First-principles data

Sr4ZnIr3O12 (P-1) was studied in r²SCAN, where its magnetic moment per atom equals 0.25 μB per atom.